HSE06 on r2SCAN geometries gives a Ga atom (bonded to 5 O; 3.99 Å from the defect) at an O vacancy with one H 2.5 Å away (charge -1; as H on metal; the missing O was bonded to 2 In, 1 Ga and 1 Zn; the metals nearest to the vacant site are In at 1.6 Å, Ga at 1.7 Å, Zn at 2.3 Å, In at 2.6 Å and In at 3.5 Å) in amorphous In-Ga-Zn oxide (In:Ga:Zn = 2:3:1) (remark: such values missed their lab check; a learned potential made the glass; metals trap two of the electrons, and in HSE06 such forms are almost never as stable as charge +1; the sign means little, as η is near 1) a quadrupole coupling C_Q of ⁷¹Ga of -12.7 MHz.

HSE06 on r2SCAN geometries predicts that a Ga atom (bonded to 5 O; 2.10 Å from the defect) at an O vacancy (charge +2; the missing O was bonded to 4 Ga; nearest metals Ga at 2.1 Å, Ga at 2.1 Å, Ga at 2.3 Å, Ga at 2.4 Å and Ga at 3.1 Å) in amorphous Ga2O3 (remark: such values missed their lab check; a learned potential made the glass) has a quadrupole coupling C_Q of ⁷¹Ga of 19.3 MHz.